DFT results

crystal, case, theory, remark, result
reaction Si2Cl6* → 2 SiCl3* on Si-terminated CoSi2(111) precovered with 2.7 Me-amd per nm², "1.49 nm² cell, Me-amd: N,N'-dimethylacetamidinate", harmonic transition-state theory on r2SCAN+rVV10//rev-vdW-DF2, "the same calculation in rev-vdW-DF2 missed its lab check on clean surfaces' barriers; the layer has a lower arrangement that the search missed; the barrier may be too low, as DFT didn't follow the whole path; may be too fast, as any rise to the separated fragments isn't counted", "log10 of the forward rate coefficient in s⁻¹ at 200 °C 1.3; log10 of the forward rate coefficient in s⁻¹ at 300 °C 3.5; log10 of the forward rate coefficient in s⁻¹ at 400 °C 5.1; log10 γ (reaction probability per gas-phase collision with the surface, no blocking by the layer, 300 °C) -8.0"
reaction Ir(cyclo[CCH2CH2CHCHCH2CH2CH])(MeCp)* → Ir(MeCp)* + cyclo[CCH2CH2CHCHCH2CH2CH]* on Ir(111) precovered with 5.0 O per nm², 1.61 nm² cell, harmonic transition-state theory on r2SCAN+rVV10//rev-vdW-DF2, "the same calculation in rev-vdW-DF2 missed its lab check on clean surfaces' barriers; an adsorbate's ring lies on the surface, and has nearly left its metal; only an estimate, as no saddle converged", log10 of the forward rate coefficient in s⁻¹ at 200 °C -8.9; log10 of the forward rate coefficient in s⁻¹ at 300 °C -5.0; log10 of the forward rate coefficient in s⁻¹ at 400 °C -2.3
reaction cyclo[CCHCHCHCHCHCHCH]* → CHCHCHCHCHCCHCH* on Al/Cu-terminated η2-CuAl(001) (axes b < c < a), -, harmonic transition-state theory on r2SCAN+rVV10//rev-vdW-DF2, the same calculation in rev-vdW-DF2 missed its lab check on barriers, log10 of the forward rate coefficient in s⁻¹ at 200 °C 0.4; log10 of the forward rate coefficient in s⁻¹ at 300 °C 2.6; log10 of the forward rate coefficient in s⁻¹ at 400 °C 4.1; log10 of the reverse rate constant in s⁻¹ at 300 °C 3.7
the reaction CCF2* → CF2* + C* on Rh(100), -, harmonic transition-state theory on optB88-vdW//rev-vdW-DF2, the same calculation in rev-vdW-DF2 missed its lab check on barriers, "log10 of the forward rate coefficient in s⁻¹ at 200 °C 3.2; log10 of the forward rate coefficient in s⁻¹ at 300 °C 5.0; log10 of the forward rate coefficient in s⁻¹ at 400 °C 6.2; log10(k_rev/s⁻¹) at 300 °C, per site at unit coverages -0.6"
"step CHCHC* → CHC* + CH* on the tetragonal polymorph of MoSi2, (110) facet, Mo/Si-terminated", -, harmonic transition-state theory on optB88-vdW//rev-vdW-DF2, the same calculation in rev-vdW-DF2 missed its lab check on barriers, "log10 of the forward rate coefficient in s⁻¹ at 200 °C -7.3; log10 of the forward rate coefficient in s⁻¹ at 300 °C -3.6; log10 of the forward rate coefficient in s⁻¹ at 400 °C -1.0; log10(k_rev/s⁻¹) at 300 °C, per site at unit coverages -2.3"
transfer of the acetylacetonate ligand from adsorbed Al(CH3CH(CH2)CH3)2(acac) to the Al/Ru-terminated RuAl(110) surface to leave adsorbed Al(CH3CH(CH2)CH3)2, acac: acetylacetonate, harmonic transition-state theory on RPBE//rev-vdW-DF2, "the barrier may be too low, as DFT didn't follow the whole path; DFT didn't follow the whole path; the reactant is unbound in this method, so this means little", log10 of the forward rate coefficient in s⁻¹ at 200 °C 3.9; log10 of the forward rate coefficient in s⁻¹ at 300 °C 5.7; log10 of the forward rate coefficient in s⁻¹ at 400 °C 6.9
the reaction (CH3)3CNH2* → CH3C(CH2)(CH3)NH2* + H* on Ru(0001) precovered with 2.5 acac per nm², "1.59 nm² cell, acac: acetylacetonate", harmonic transition-state theory on r2SCAN+rVV10//rev-vdW-DF2, "the same calculation in rev-vdW-DF2 missed its lab check on clean surfaces' barriers; may be too fast, as any rise to the separated fragments isn't counted", log10 of the forward rate coefficient in s⁻¹ at 200 °C 8.1; log10 of the forward rate coefficient in s⁻¹ at 300 °C 8.9; log10 of the forward rate coefficient in s⁻¹ at 400 °C 9.4
reaction Pt(CH3)3(Cp)* → Pt(CH3)3* + (Cp)* on Si-terminated PtSi(011) (axes b < a < c) precovered with 2.5 H per nm², 1.58 nm² cell, harmonic transition-state theory on RPBE//rev-vdW-DF2, "the path may rise further; only an estimate, as no saddle converged; may be too fast, as any rise to the separated fragments isn't counted; the reactant is unbound in this method, so this means little", log10 of the forward rate coefficient in s⁻¹ at 200 °C 9.2; log10 of the forward rate coefficient in s⁻¹ at 300 °C 9.8; log10 of the forward rate coefficient in s⁻¹ at 400 °C 10.2
iodine loss from adsorbed SiIOCH(CH3)2 (SiIOCH(CH3)2* → SiOCH(CH3)2* + I*) on the Si/Ti-terminated C54-TiSi2(131) slab with bulk axes a < b < c, -, harmonic transition-state theory on optB88-vdW//rev-vdW-DF2, the same calculation in rev-vdW-DF2 missed its lab check on barriers, "log10 of the forward rate coefficient in s⁻¹ at 200 °C 12.4; log10 of the forward rate coefficient in s⁻¹ at 300 °C 12.4; log10 of the forward rate coefficient in s⁻¹ at 400 °C 12.4; log10(k_rev/s⁻¹) at 300 °C, per site at unit coverages 8.5"
reaction AlH(Me-amd)* → Al(Me-amd)* + H* on Al-terminated Ni2Al3(10-11), "Me-amd: N,N'-dimethylacetamidinate", harmonic transition-state theory on optB88-vdW//rev-vdW-DF2, the same calculation in rev-vdW-DF2 missed its lab check on barriers, "log10 of the forward rate coefficient in s⁻¹ at 200 °C 1.7; log10 of the forward rate coefficient in s⁻¹ at 300 °C 3.7; log10 of the forward rate coefficient in s⁻¹ at 400 °C 5.1; log10(k_rev/s⁻¹) at 300 °C, per site at unit coverages 5.3"
"SiH3Cl* dissociation to SiH2Cl* + H* on the Co/Si termination of CoSi(100), EtCp-precovered at 1.9 nm⁻²", 1.56 nm² cell, harmonic transition-state theory on rev-vdW-DF2, this method missed its lab check on clean surfaces' barriers; it may split as it lands, log10 of the forward rate coefficient in s⁻¹ at 200 °C 8.9; log10 of the forward rate coefficient in s⁻¹ at 300 °C 9.8; log10 of the forward rate coefficient in s⁻¹ at 400 °C 10.3
reaction CO* → C* + O* on Al-terminated NiAl(100), -, harmonic transition-state theory on rev-vdW-DF2, this method missed its lab check on barriers, "log10 of the forward rate coefficient in s⁻¹ at 200 °C 8.3; log10 of the forward rate coefficient in s⁻¹ at 300 °C 9.1; log10 of the forward rate coefficient in s⁻¹ at 400 °C 9.7; log10(k_rev/s⁻¹) at 300 °C, per site at unit coverages -6.1; log10 of the fraction of gas-phase collisions with the surface that lead to reaction at 300 °C 0.0"
reaction Al(CH3)2Cl* → Al(CH3)2* + Cl* on Al-terminated θ-CuAl2(001) precovered with 1.1 iPr-amd per nm², "1.83 nm² cell, iPr-amd: N,N'-diisopropylacetamidinate", harmonic transition-state theory on optB88-vdW//rev-vdW-DF2, "the same calculation in rev-vdW-DF2 missed its lab check on clean surfaces' barriers; may be too fast, as any rise to the separated fragments isn't counted", "log10 of the forward rate coefficient in s⁻¹ at 200 °C 10.6; log10 of the forward rate coefficient in s⁻¹ at 300 °C 11.0; log10 of the forward rate coefficient in s⁻¹ at 400 °C 11.3; log10 γ (reaction probability per gas-phase collision with the surface, no blocking by the layer, 300 °C) 0.0"
MoO2Cl2* dissociation to MoOCl2* + O* on Al/Mo(321) with 5.4 Al atoms/nm², 1.11 nm² cell, harmonic transition-state theory on RPBE//rev-vdW-DF2, "it may split as it lands; may be too fast, as any rise to the separated fragments isn't counted", log10 of the forward rate coefficient in s⁻¹ at 200 °C 9.4; log10 of the forward rate coefficient in s⁻¹ at 300 °C 10.0; log10 of the forward rate coefficient in s⁻¹ at 400 °C 10.5
dissociation of adsorbed Si3H8 into adsorbed SiH3SiH2 and SiH3 on the Si-terminated (112) surface of tetragonal WSi2 carrying 12.9 O atoms per nm², 1.24 nm² cell, harmonic transition-state theory on RPBE//rev-vdW-DF2, "the surface itself rearranges; it may split as it lands; the layer rearranges into a higher form than its reference, and a lower one may exist; may include a further rebuilding of the surface; a lower path may have been missed; no saddle, and the path may rise further; the reactant is unbound in this method, so this means little", log10 of the forward rate coefficient in s⁻¹ at 200 °C -16.3; log10 of the forward rate coefficient in s⁻¹ at 300 °C -11.2; log10 of the forward rate coefficient in s⁻¹ at 400 °C -7.7
"MoF5* → MoF4* + F* on Mo-precovered, Si-terminated Mo3Si(110) (17.7 Mo/nm²)", 1.35 nm² cell, harmonic transition-state theory on optB88-vdW//rev-vdW-DF2, "the same calculation in rev-vdW-DF2 missed its lab check on clean surfaces' barriers; an adsorbed state may be short-lived; it may split as it lands; may be too fast, as any rise to the separated fragments isn't counted; further bonds break past the saddle", log10 of the forward rate coefficient in s⁻¹ at 200 °C 12.4; log10 of the forward rate coefficient in s⁻¹ at 300 °C 12.4; log10 of the forward rate coefficient in s⁻¹ at 400 °C 12.5